According to HSE06+D3(BJ), a P-on-Se substitution (P(Se)) (site 1 of 4) in 4Ha-tantalum(IV) selenide (1 out of 24) (remark: doubtful: it includes the strain energy of another functional's geometry) has a substitution energy of 1.55 eV. At the MS-B86bl level, Ta4Ir4Al7Pb [C2/m, No. 12] (pair in the far arrangement) (remark: doubtful: it includes the strain energy of another functional's geometry) shows an interaction energy of the pair (negative for attraction) of -0.001 eV. According to PBEsol, Zr4CuGa [P4/mcc, No. 124] has a formation energy of -0.30 eV per atom. According to r²SCAN+SOC, a W-on-Si substitution (W(Si)) in TaSi2 (tantalum disilicide) [P3112, No. 151] (1 out of 18) (remark: doubtful: it includes the strain energy of another functional's geometry) has a substitution energy of 2.49 eV. According to r2SCAN, a (001) film of BaRhIn2 (about 8 Å thick) has a work function of 3.64 eV. According to r2SCAN, the (100) surface plane of SrMg2PtGe [I4mm, No. 107] (8.8 Å thick film) has a mean distance to the nearest neighbour of 2.687 Å, a distance between the film's outermost nuclei of 6.674 Å and a shortest distance between two atoms of 2.409 Å. At the r2SCAN level, the (10-10) surface plane of Sc4Au3Ge [R-3m, No. 166] (5.5 Å thick film) shows a work function of 3.55 eV. At the SevenNet-0 (machine-learned potential) level, Zr2FeSi2 [C2/m, No. 12] shows a formation energy of -0.86 eV per atom.